{"formula": "PuAuAs₂", "sg": "No. 129", "xc": "r²SCAN", "E_form [eV/atom]": -0.74}
{"formula": "AgNpO₂(SeO₃) (silver neptunyl(V) selenite)", "sg": "No. 2", "xc": "r²SCAN", "E_form [eV/atom]": -1.83}
{"formula": "GaTa₄Te₈", "sg": "No. 216", "xc": "r2SCAN+rVV10", "E_form [eV/atom]": -0.41}
{"formula": "Ag₅ZnGa₂", "sg": "No. 71", "xc": "r²SCAN", "E_form [eV/atom]": 0.06}
{"formula": "LaNiGa", "sg": "No. 14", "xc": "r²SCAN", "E_form [eV/atom]": -0.61}
{"formula": "Hf₆ZnAl", "sg": "No. 123", "xc": "r²SCAN", "E_form [eV/atom]": -0.16}
{"formula": "Ti₂Zn₅Al", "sg": "No. 55", "xc": "r²SCAN", "E_form [eV/atom]": -0.29}
{"formula": "ZrTi₂NiPd₃As₄", "sg": "No. 6", "xc": "r²SCAN", "E_form [eV/atom]": -0.80}
{"formula": "HgCl₂ (corrosive sublimate)", "sg": "No. 62", "expt.": "formation enthalpy = -224.3 kJ/mol (298.15 K)", "xc": "r2SCAN+rVV10", "E_form [eV/atom]": -0.84}
{"formula": "YIrIn₄", "sg": "No. 63", "xc": "r²SCAN", "E_form [eV/atom]": -0.49}
{"formula": "HfNbMo₄", "sg": "No. 216", "xc": "r²SCAN", "E_form [eV/atom]": -0.06}
{"formula": "Tl₂InUS₄", "sg": "No. 10", "xc": "r2SCAN+rVV10", "E_form [eV/atom]": -0.98}
{"formula": "Tb5Sb3", "sg": "P63/mcm", "xc": "r2SCAN+rVV10", "E_form [eV/atom]": -1.14}
{"formula": "C₄H₁₂Cu₃N₂₀", "sg": "No. 2", "xc": "r2SCAN+rVV10", "E_form [eV/atom]": 0.22}
{"formula": "Ba₃Ga₂ZrO₈", "sg": "No. 164", "xc": "r²SCAN", "E_form [eV/atom]": -2.89}
{"formula": "Ni₂FeRhO₆", "sg": "No. 146", "xc": "r2SCAN+U", "E_form [eV/atom]": -1.18}